Simulation summary

compound & symmetry & system & method & remark & result \\
\hline
SiO2 (amorphous, surface OH: 4.1 nm⁻²) & - & band of the Si-O stretch of OH bonded to Si (mixed with the motion of the slab's own bonds; Si-O stretch of O bonded to Mo and Si; the lower in wavenumber of 2 such; 5 modes per cell) at the reacting site after the step O-H* + O-MoCl4* → (O)2MoCl3* + HCl (earlier: MoCl5 binds at O-H and loses Cl as HCl), 1.5 nm² cell & r2SCAN+rVV10 & one small patch, and a learned potential made the glass; the product may have lower forms & average interatomic distance in the bonds that stretch 1.610 angstrom; Cartesian IFC between the bonded atoms in the bond direction 29.5 eV/Å²; contribution of the assigned motion to the band 53 % \\
the reaction 2 Ni(CH2CHCH2)Cp(g) + 6 Al(CH3)2Cl(g) → Ni2Al3(s) + 3 Al(CH3)Cl2(g) + 7 C2H2(g) + 11 CH3(g) & - & - & ωB97M(2) with measured sublimation enthalpies and rev-vdW-DF2's formation energy of the solid & the same calculation in ωB97M-V missed its lab check & ΔH_rxn(298 K) 31.04 eV \\
the reaction HCOOH* → COOH* + H* on Rh(211) precovered with 1.7 hfac per nm² & - & 1.78 nm² cell, hfac: hexafluoroacetylacetonate & optB88-vdW//rev-vdW-DF2 & not checked against measurements; the layer has a lower arrangement that the search missed; the search may have missed a lower arrangement of the layer & reaction energy with each species adsorbed separately -0.56 eV \\
wet-etch step in which aqueous F⁻ together with NH4⁺ breaks the Ge-Si bond of Ge(SiH3)2(OH)-SiH3 (cluster model for SiGe) & - & 3 further explicit waters, etchant at 1 mol/L, its parts already together, direct path with no adduct & LC-ωPBE-D3(BJ)/SMD//B3LYP-D4 & this method missed its lab check; rough, as its top isn't a saddle; ωB97M-V's barriers for Ge and SiGe are far above those from measured etch rates & Gibbs free energy barrier at 25 °C (largest rise from the reactants or any preceding minimum) 163.7 kJ/mol; log₁₀(k_TST/s⁻¹) per bond (25 °C, [preassociated etchant] = 1 M) -15.9 \\
β-Si3N4 & P6_3/m & B(Si)-Ti(Si) pair, in its lowest form at each charge & DFT (r2SCAN) & not checked against measurements & relaxation volume ΔV_rel of the 0 charge state -0.2 Å³ \\
amorphous Ga-Zn oxide (Ga:Zn = 2:1) & - & O atom (bonded to 2 Ga and 1 Zn; 3.54 Å from the defect) at interstitial H (charge +1; as a hydroxyl; nearest metals Ga at 2.3 Å, Zn at 2.5 Å, Zn at 2.5 Å, Ga at 2.9 Å and Ga at 3.1 Å) & LAK on r2SCAN geometries & such values missed their lab check; a learned potential made the glass & nuclear quadrupole coupling constant C_Q of ¹⁷O 4.99 MHz \\
a-InGaZnO4, bare surface & - & band of the antisymmetric C-H stretch of CH3 bonded to Ga (2 modes per cell) at the reacting site after the step AlMe2* → AlMe* + Me* (earlier: AlMe3 monomer dissociates at its bond to Me), 1.2 nm² cell & r2SCAN+rVV10 & not checked against measurements; one small patch, and a learned potential made the glass; the product may have lower forms & IR intensity per cell with the field normal to the surface 1.4 km/mol \\
TiI4 adsorbed on Si-terminated C54-TiSi2(111) precovered with 3.7 N(CH3)2 per nm² & - & 1.36 nm² cell & rev-vdW-DF2 & - & total net Bader charge summed over the adsorbate atoms -0.35 e; Δφ on adsorption 1.33 eV; highest harmonic vibrational frequency of the adsorbate 308 cm-1 \\
gas-phase dissociation Ti(OMe)4(AsH3) → Ti(OMe)3(AsH3) + OCH3 & - & - & ωB97M-V//ωB97X-D3(BJ) & not checked against measurements & BDE(0 K) 3.95 eV \\
bixbyite Y2O3 & - & Hf(Y)-V(O) pair, charge 0, spin 1/2, on the Y site with 6 O at a mean 2.28 Å, about C1 symmetry, nucleus: O with 4 Y at 2.24 to 2.31 Å, 4.46 Å from the atom with the most spin & r2SCAN on HSE06 geometries & in a test radical the isotropic part was over 25% off the all-electron value & ¹⁷O isotropic hyperfine coupling constant -8.43 MHz; axial component of the ¹⁷O hyperfine tensor, (A∥ − A_iso)/2 -2.14 MHz \\
the product complex of the gas-phase ligand exchange Mo(CH3)2Cl2 + Al(CH3)3 → Mo(CH3)3Cl + Al(CH3)2Cl & - & triplet & ωB97X-D3(BJ) & - & r_Mo–Cl (bond cleaved in the reaction) 2.67 angstrom; Mo-Cl MBO (bond broken on reaction) 0.39; r_Al–C (bond cleaved in the reaction) 4.11 angstrom; Al-C MBO (bond broken on reaction) 0.00; d(Mo–C) for the bond formed by the reaction 2.07 angstrom; Mayer bond order of the new Mo–C bond made by the reaction 1.15 \\
silicon-rich amorphous SiN:H containing 13 at.% hydrogen (modeled as Si52N56H16) & - & one Ar atom, at one cell's bottleneck, in a ring of 6 Si and 5 N atoms, centred 0.92 Å from the nearest atom of the undisturbed glass, closest contact Ar to N 2.52 Å & rev-vdW-DF2 on r2SCAN+rVV10 geometries & not checked against measurements; the glass is a bond-switching model; bonds of the glass change & E_a for permeation (highest transition state on the easiest route through the glass vs. the free gas) 5.66 eV; E_a for diffusion (highest transition state on the easiest route through the glass vs. the most stable site) 5.45 eV \\
elementary step CCHCHCO* + * → CHCHC* + CO* on Pt(111) & - & - & harmonic transition-state theory on rev-vdW-DF2 & this method missed its lab check on barriers & 200 °C forward rate constant, log10(k/s⁻¹) 4.9; 300 °C forward rate constant, log10(k/s⁻¹) 6.4; 400 °C forward rate constant, log10(k/s⁻¹) 7.4; log10 of the reverse reaction rate per site in s⁻¹ at unit coverages and 300 °C 1.9 \\
a shorted capacitor of polar (Pca21) Hf0.5Zr0.5O2 (001) between Mo(110) electrodes & - & 8 cation planes thick, ordered alloy, bcc Mo strained to fit the film, abrupt single-domain model, polarization counted from cubic fluorite, with Mg in place of all the outermost cations and 1 O removed for each outermost cation at its top interface, polarized away from the top interface, at the interface that the polarization points toward & r2SCAN+rVV10 & not checked against measurements; the film became distorted at an interface; the film reconstructed here & number of contacts per unit area between film O and electrode Mo atoms 11.4 per nm²; minimum d(O–Mo) across the interface (film O, electrode Mo) 2.11 angstrom; average O(film)–Mo(electrode) contact distance 2.17 angstrom; number of contacts per unit area between film Hf and electrode Mo atoms 13.9 per nm²; minimum d(Hf–Mo) across the interface (film Hf, electrode Mo) 2.80 angstrom; average Hf(film)–Mo(electrode) contact distance 3.31 angstrom \\
O vacancy near the interface in HfO2/SiO2/Si(001) & - & 2.3 Å into the amorphous SiO2 from interface 3, the second interface of SiO2 with HfO2, at a site bonded to 2 Si & TASK & one site in one model; includes a wider rearrangement of the stack; not converged with the cell's size; the same calculation in HSE06 missed its lab check & U_eff = E(q+1) + E(q−1) − 2E(q) at q = +1 -1.73 eV \\
periclase (MgO) & - & point defect Fe(Mg), charge -1, spin 3/2, about D2h symmetry, nucleus: O with 5 Mg at 2.00 to 2.08 Å and 1 Fe at 2.23 Å, 2.23 Å from the atom with the most spin, mean of 4 alike & hybrid DFT (HSE06) & - & ¹⁷O isotropic hyperfine coupling constant -11.1 MHz; axial component of the ¹⁷O hyperfine tensor, (A∥ − A_iso)/2 -1.68 MHz; local spin population from Voronoi analysis 0.023 electrons; local s-channel spin population (PAW-sphere projection) 0.004 electrons; l = 1 component of the spin population in the atom's PAW sphere 0.014 electrons \\
bare (010) surface of NiSi (space group Pnma, b < a and b < c) & - & N atom (bonded to 2 C and Zr; one of 2 alike) of intact adsorbed Zr(NEtMe)4, coverage 0.44 per nm² & RPBE ΔSCF on r2SCAN+rVV10 geometries & its lab check passed, but had no case like this; the thin slab distorts; the surface is metastable, as it has a lower form; partly dissociated, with a bond stretched by over 18% & N 1s binding energy (referenced to the Fermi level, calibrated to one measured line) 397.98 eV \\
aqueous cleavage of the Si-Ge bond of SiH-Ge at a corner of a ten-atom cage cut from silicon and capped with H, as on a (111) face, with Si elsewhere (a cluster model of SiGe) by HF2⁻ & - & 3 further explicit waters, etchant at 1 mol/L, associative path & PBE0-D3(BJ)/SMD//B3LYP-D4 & this method missed its lab check; rough, as its top isn't a saddle; ωB97M-V's barriers for Ge and SiGe are far above those from measured etch rates & Gibbs free energy barrier at 25 °C (largest rise from the reactants or any preceding minimum) 100.2 kJ/mol; decadic logarithm of the Eyring–Polanyi rate per bond in s⁻¹ at 25 °C with etchant at 1 mol dm⁻³ -4.8 \\
the reaction Ir(chd)* + O* → Ir(cyclo[CH2CHCHCHCHCH])* + OH* on Ir(100) & - & chd: 1,3-cyclohexadiene & harmonic transition-state theory on RPBE//rev-vdW-DF2 & - & lg(k_f/s⁻¹) at 200 °C, site-normalised, unit coverages 2.8; lg(k_f/s⁻¹) at 300 °C, site-normalised, unit coverages 4.5; lg(k_f/s⁻¹) at 400 °C, site-normalised, unit coverages 5.7; log10 of the reverse reaction rate per site in s⁻¹ at unit coverages and 300 °C 2.0 \\
In2O3 (amorphous) & - & O atom (bonded to 4 In; 2.99 Å from the defect) at an O vacancy (charge 0; the missing O was bonded to 4 In; nearest metals In at 2.0 Å, In at 2.1 Å, In at 2.3 Å, In at 2.8 Å and In at 3.4 Å) & DFT (r2SCAN) & not checked against measurements; a learned potential made the glass; the structure isn't a minimum in HSE06; it may ionize in a larger cell; with the core hole its sign may differ & initial-state oxygen 1s core-electron binding energy minus its mean value in the film without defects 0.19 eV; O 1s BE shift (initial state only, same atom, defective minus pristine) 0.22 eV \\
vacuum-separated Hf0.5Zr0.5O2 (101) slab containing 5 cation planes and constructed from the tetragonal structure (space group P42/nmc) & - & indexed on a 3.6 × 3.6 × 5.2 Å cell, Hf and Zr in alternate planes, with 4 × (O replaced by NH) on each face per 45 Å² cell & r2SCAN+rVV10 & not checked against measurements; sensitive to the arrangement of H; the k-mesh can miss a band edge & ionization energy of the surface with the lower vacuum level 5.36 eV; calculated band gap (counting any surface states) 4.12 eV \\
ZrB2 & P6/mmm & Cl(i) diffusion, in the slowest direction, within the (001) plane & PBEsol + harmonic transition-state theory on rescaled r2SCAN geometries and vibrations & not checked against measurements; most of the impurity would be trapped at vacancies, so a measured diffusivity would be lower & common logarithm of the diffusion constant in m² s⁻¹ at 100 °C -20.6; common logarithm of the diffusion constant in m² s⁻¹ at 400 °C -14.5; common logarithm of the diffusion constant in m² s⁻¹ at 800 °C -11.7; activation energy for diffusion from the Arrhenius slope at 400 °C 1.01 eV; log₁₀ of the diffusivity prefactor in m²/s at 400 °C -7.0 \\
CH3CH2OH* → CH3CH2O* + H* reaction on toluene-precovered (1.1 toluene/nm²) Mo(110) & - & 1.75 nm² cell & RPBE//rev-vdW-DF2 & - & forward barrier E_a,fwd, referenced to the adsorbed reactant 0.33 eV; transition-state energy relative to the separately adsorbed products 1.67 eV \\
hafnium–oxygen bond rupture by the combined action of HF and H3O⁺ in water for the Hf(OSiH3)2(OH)–OSiH3 cluster representing hafnium silicate & - & 3 further explicit waters, etchant at 1 mol/L, its parts already together, a path on which the metal first binds the new group & PBE0-D3(BJ)/SMD//B3LYP-D4 & this method missed its lab check; in ωB97M-V/SMD it lies below a neighboring minimum, so is no barrier from that side; includes the metal's uptake of water; the metal may hold too few waters; forms with a further bridge, which can be much lower, were left out & Gibbs free energy of the second transition state (H transfer) relative to the separated reactants at 25 °C -79.9 kJ/mol \\
Hf0.5Zr0.5O2, tetragonal, S.G. P42/nmc, cation sites 12.5% Sc and 6.25% W & - & stress-free, one quasi-random Hf13Zr13Sc4W2O64 cell & DFT-LDA & not checked against measurements; the tetragonal cell is distorted, and is tetragonal only on average & calculated band gap (counting any defect levels) 2.99 eV \\
aqueous cleavage of the Si-N bond of Si(OSi(OH)3)(OH)2-NHSiH3 (a cluster model of nitride with silica on it) by HO2⁻ (keeping its O-O bond) & - & 3 further explicit waters, etchant at 1 mol/L, associative path & LC-ωPBE-D3(BJ)/SMD//B3LYP-D4 & this method missed its lab check; the change with temperature is unreliable; ωB97M-V's Si-N barriers are far below those from measured etch rates & decadic logarithm of the Eyring–Polanyi rate per bond in s⁻¹ at 80 °C with etchant at 1 mol dm⁻³ 6.7 \\
interstitial Cl in amorphous In-Ga-Zn oxide (In:Ga:Zn = 1:4:1) & - & - & HSE06 (relaxed in HSE06) & a learned potential made the glass; not checked against measurements; a lower hop is often missed; one hop doesn't show how mobile it is & site-to-site σ of the lowest single-hop barrier, Cl moving in charge state -1 0.59 eV \\
Ta2N & P-3m1 & suspended (0001)-oriented film, 2.45 nm in thickness,, 15 atomic layers, both faces Ta-terminated and cut 1.26 Å above the next N layer, 300 K, current along [11-20] & PBEsol on rescaled r2SCAN geometries & not checked against measurements & ballistic conductance per unit width at E − E_F = -0.2 eV 21.5 G₀/nm; ballistic conductance per unit width at E − E_F = -0.1 eV 20.0 G₀/nm; ballistic conductance per unit width at E − E_F = +0.1 eV 17.4 G₀/nm; ballistic conductance per unit width at E − E_F = +0.2 eV 17.0 G₀/nm \\
alpha-Al2O3 & R-3c & C(O)-Y(Al) pair, charge +1, spin 1/2, about C1 symmetry, nucleus: Y with 6 O at 2.06 to 3.06 Å and 1 C at 2.49 Å, part of the defect, 2.49 Å from the atom with the most spin & PBEsol on HSE06 geometries & a lower, rearranged state exists & local spin population from Voronoi analysis 0.045 electrons \\
Si(100)-(2×1):H (one H per dimer atom) & - & reaction Si-H* + Ge2H6 → Si-GeH3* + GeH4 (ligand exchange on a hydrogen-ended surface; GeH3 = germyl), 1.18 nm² cell & r2SCAN+rVV10 & not checked against measurements & E_act (adsorbed reactants → TS) 2.40 eV; barrier height measured from the separated reactants 2.04 eV; E_a,rev (from adsorbed products) 1.02 eV; overall barrier for reaction and desorption, taken as the largest uphill energy difference from any earlier to any later state 2.40 eV \\
non-crystalline In-Zn oxide of metal composition In:Zn = 5:1 & - & O atom (neighbours In at 2.17 Å (which has 5 O), In at 2.20 Å (5 O), In at 2.29 Å (5 O), In at 2.45 Å (5 O); 2.4 Å from the defect) at an O vacancy (charge +2; the missing O was bonded to 3 In; nearest metals In at 2.5 Å, In at 2.6 Å, In at 2.6 Å, In at 3.4 Å and In at 3.4 Å) & r2SCAN ΔSCF & not checked against measurements; a learned potential made the glass; without the cell's charged background, about 0.2 eV higher per unit of positive charge & O 1s core-level shift (CLS) from the mean O binding energy in the pristine film 0.72 eV \\
4H-SiC & P6_3mc & complex of substitutional vanadium on the Si site and interstitial H, 4H polytype, charge -2, spin 1, on the quasi-cubic site of Si, about Cs symmetry, nucleus: Si with 4 C at 1.84 to 1.96 Å and 1 H at 1.86 Å, 2.97 Å from the atom with the most spin & DD-PBE0 on HSE06 geometries & - & local spin population from Voronoi analysis 0.009 electrons \\